r²SCAN+rVV10 run on Si(100)-(2×1), with one H on each dimer atom, etch step (*Si)2(*SiH)Si(OH) + H2O(g) + NH3(g) → (*Si)(*SiH)Si(OH)2 + *SiH + NH3(g) (H2O breaking the Si-Si back bond, with NH3 as the proton's relay), 1.18 nm² cell (remark: the saddle covers only a later part of the step) finished: Si-O distance at the transition state (a bond that the reaction forms) = 1.67 Å, N-H distance at the transition state (a bond that the reaction forms) = 1.02 Å, Si-H distance at the transition state (a bond that the reaction forms) = 1.75 Å, O-H distance at the transition state (a bond that the reaction breaks) = 2.00 Å, N-H distance at the transition state (a bond that the reaction breaks) = 1.41 Å, Si-Si distance at the transition state (a bond that the reaction breaks) = 3.43 Å